{"compound": "TiTa2Mo3", "space_group": "P4/mmm", "method": "DFT-PBEsol", "formation energy [eV per atom]": -0.1}